First-principles data

Formula, Space group, System, Functional, Remark, Defect formation enthalpy ΔHf [eV]
V2Al, I4/mmm, "neutral B interstitial, 27-atom cell, Al-rich", GGA-PBEsol, -, 0.78
ZrTa2Pt2Se10, P-3m1, "neutral Se vacancy (site 5 of 5), 45-atom cell, from the pure elements", OFR2, doubtful: it includes the strain energy of another functional's geometry, 1.91
Pd5CuIn2, Pbam, "neutral N interstitial, 32-atom cell, from the pure elements", optB88-vdW, doubtful: it includes the strain energy of another functional's geometry, 1.98
ordered Sr0.5Ca0.5Bi3, "P4/mmm, no. 123", "neutral bismuth-on-calcium antisite, 32-atom cell, μi = μi(pure element)", HSE, doubtful: it includes the strain energy of another functional's geometry, 3.01
ZrTaC2, "C2/m, no. 12", "neutral tantalum vacancy, 32-atom cell, μi = μi(pure element)", GGA-PBEsol, -, 6.61
Ti2MnPt2PdAl2, P-4m2, "neutral Al-on-Ti antisite, 32-atom cell, from the pure elements", GGA-PBEsol, -, 0.20
Pd15AuIn4, P4/mmm, "neutral Pd vacancy (site 5 of 6), 40-atom cell, from the pure elements", GGA-PBEsol, -, 1.16
wurtzite boron phosphide, "P63mc, no. 186", "neutral boron vacancy, B-rich case, periodic cell with 36 atoms", AM05, doubtful: it includes the strain energy of another functional's geometry, 3.72
Ni9SiSb2, "P4/mmm, no. 123", "neutral nickel-on-antimony antisite, 48-atom cell, μi = μi(pure element)", r²SCAN+rVV10, -, 0.66
MnCr2GeSe6, R3, "neutral Cr vacancy (site 1 of 2), 30-atom cell, from the pure elements", r²SCAN, -, 2.76
TiAuIn2, P4/mmm, "neutral Au vacancy, 32-atom cell, from the pure elements", MACE-MPA-0 (machine-learned potential), -, 1.00
Ba3GaO5, "I4/mcm, no. 140", "neutral gallium vacancy, 36-atom cell, μi = μi(pure element)", r²SCAN+rVV10, -, 6.12
SrMg6Au4, "P-6m2, no. 187", "neutral magnesium vacancy (12-fold site), 33-atom cell, μi = μi(pure element)", HSE, doubtful: it includes the strain energy of another functional's geometry, 1.23
Mg2IrSi2, "P4/mbm, no. 127", "neutral silicon self-interstitial, 40-atom cell, μi = μi(pure element)", OFR2, doubtful: it includes the strain energy of another functional's geometry, 0.58
ScPd5S, "P4/mmm, no. 123", "neutral scandium-on-palladium antisite (12-fold site), 28-atom cell, μi = μi(pure element)", GGA-PBEsol, -, 0.43
Sc5PS4, "Immm, no. 71", "neutral sulfur vacancy (site 2 of 2), 30-atom cell, μi = μi(pure element)", HSE, doubtful: it includes the strain energy of another functional's geometry, 4.04